With GGA-PBE, we obtain for Zr3RhCu2 in Cmmm a density of states within about 0.2 eV of the Fermi level of 0.878 states/eV per atom. Calculations on NiFe(110) in P4/nmm (3.5 Å thick film) with DFT-LDA yield a density of states within about 0.2 eV of the Fermi level of 1.340 states/eV per atom, a spin polarisation near the Fermi level of -75.07 % and a largest spin moment on one atom of 2.924 μB. Calculations on the (11-20) surface of Ni2SbAs in P-6m2 (11.3 Å film) with GGA-PBEsol yield a density of states within about 0.2 eV of the Fermi level of 0.599 states/eV per atom. Calculations on Ag2NiSn in P4/nmm with GGA-PBE yield a density of states within about 0.2 eV of the Fermi level of 0.458 states/eV per atom. With GGA-PBE, we obtain for B27 titanium monosilicide a density of states within about 0.2 eV of the Fermi level of 0.313 states/eV per atom. Calculations on ordered Hf₀.₅Ti₁.₅N(010) in Amm2 (3.5 Å thick film) with GGA-PBEsol yield a density of states within about 0.2 eV of the Fermi level of 0.824 states/eV per atom. Calculations on HfTa₂Ge₂Si₄ in C222 with optB86b-vdW yield a density of states within about 0.2 eV of the Fermi level of 0.215 states/eV per atom. Calculations on a (100)-oriented film of Zr₄PtZn (~11 Å thick ({001} of the parent tetragonal lattice), outermost Zr replaced by Ta) with DFT-LDA yield a density of states within about 0.2 eV of the Fermi level of 1.241 states/eV per atom. Calculations on D03 trimanganese silicide(110) (8.0 Å thick film) with GGA-PBE yield a density of states within about 0.2 eV of the Fermi level of 0.956 states/eV per atom, a spin polarisation near the Fermi level of 12.98 % and a largest spin moment on one atom of 2.096 μB. With optB88-vdW, we obtain for a free-standing 2D crystal of ordered WSe₀.₅Te₁.₅ in Pm (2-layer slab) (remark: doubtful) a density of states within about 0.2 eV of the Fermi level of 0.156 states/eV per atom. With GGA-PBE, we obtain for a (001)-oriented film of gadolinium nitride (GdN) (film thickness ~12 Å) a density of states within about 0.2 eV of the Fermi level of 0.025 states/eV per atom, a spin polarisation near the Fermi level of 62.42 % and a largest spin moment on one atom of 6.938 μB. Calculations on TaAsP(010) in C2/m (6.7 Å thick film) with r²SCAN yield a density of states within about 0.2 eV of the Fermi level of 0.345 states/eV per atom. Calculations on PdNiSeTe in P3m1 with DFT-LDA yield a density of states within about 0.2 eV of the Fermi level of 0.597 states/eV per atom and a mean Fermi velocity of 4.309 10⁵ m/s. Calculations on CoAu in P4/mmm with GGA-PBEsol yield a density of states within about 0.2 eV of the Fermi level of 1.305 states/eV per atom, a mean Fermi velocity of 2.846 10⁵ m/s, a spin polarisation near the Fermi level of -75.15 % and a largest spin moment on one atom of 1.768 μB. Calculations on delta-WN in P-6m2 with GGA-PBE yield a density of states within about 0.2 eV of the Fermi level of 0.497 states/eV per atom and a mean Fermi velocity of 7.220 10⁵ m/s. Calculations on Mn2SbPSe6 in R3 with DFT-LDA yield a density of states within about 0.2 eV of the Fermi level of 0.514 states/eV per atom, a spin polarisation near the Fermi level of 36.00 % and a largest spin moment on one atom of 3.721 μB. With GGA-PBE, we obtain for ordered PdGe₀.₅Si₀.₅(100) in Pmn2₁ (6.9 Å thick film) (remark: doubtful) a density of states within about 0.2 eV of the Fermi level of 0.354 states/eV per atom. With r2SCAN+D3(BJ)-ATM, we obtain for TiMoAl6 in C2/m a density of states within about 0.2 eV of the Fermi level of 0.203 states/eV per atom. With r²SCAN, we obtain for LiRuGa₂(110) in Fm3̄m (8.6 Å thick film) a density of states within about 0.2 eV of the Fermi level of 0.371 states/eV per atom. Calculations on PdNiGe₂(010) in P2₁/m (5.3 Å thick film) with GGA-PBE yield a density of states within about 0.2 eV of the Fermi level of 0.443 states/eV per atom. Calculations on TaVRu₂ in P4/mmm with GGA-PBE yield a density of states within about 0.2 eV of the Fermi level of 0.972 states/eV per atom and a mean Fermi velocity of 3.512 10⁵ m/s. With AM05, we obtain for PdAl₂(111) in Fm3̄m (13.7 Å thick film) a density of states within about 0.2 eV of the Fermi level of 0.403 states/eV per atom. With PW91, we obtain for ScNbGa₂(110) in P4/mmm (10.2 Å thick film) a density of states within about 0.2 eV of the Fermi level of 0.721 states/eV per atom. Calculations on ZnPb(110) in Pm3̄m (12.9 Å thick film) with GGA-PBE yield a density of states within about 0.2 eV of the Fermi level of 0.536 states/eV per atom. Calculations on hexagonal Ag2O in P-3m1 with r²SCAN yield a density of states within about 0.2 eV of the Fermi level of 0.593 states/eV per atom and a mean Fermi velocity of 3.823 10⁵ m/s. With GGA-PBEsol, we obtain for CoAl in C2/m a density of states within about 0.2 eV of the Fermi level of 0.745 states/eV per atom, a mean Fermi velocity of 2.556 10⁵ m/s, a spin polarisation near the Fermi level of -25.39 % and a largest spin moment on one atom of 0.487 μB. With PW91, we obtain for the (001) surface of Au3Cd2 in C2/m (4.7 Å film) (remark: doubtful: the k-mesh, or the interpolation on it, may be too coarse) a density of states within about 0.2 eV of the Fermi level of 0.285 states/eV per atom. Calculations on Co₂Pd in Immm with GGA-PBEsol yield a density of states within about 0.2 eV of the Fermi level of 1.109 states/eV per atom, a mean Fermi velocity of 2.879 10⁵ m/s, a spin polarisation near the Fermi level of -75.96 % and a largest spin moment on one atom of 1.757 μB. With revPBE, we obtain for PdAg₃(100) in I4/mmm (10.3 Å thick film) a density of states within about 0.2 eV of the Fermi level of 0.288 states/eV per atom. With GGA-PBE, we obtain for RuNi(101̄0) in R3̄m (6.1 Å thick film) a density of states within about 0.2 eV of the Fermi level of 1.843 states/eV per atom. Calculations on the (010) surface of CuZnS2 in Pmc21 (19.5 Å film) with PBE+D3 yield a density of states within about 0.2 eV of the Fermi level of 0.694 states/eV per atom. With GGA-PBE, we obtain for Co₃Ir(0001) in P6₃/mmc (8.2 Å thick film) a density of states within about 0.2 eV of the Fermi level of 1.337 states/eV per atom, a spin polarisation near the Fermi level of -28.33 % and a largest spin moment on one atom of 1.722 μB.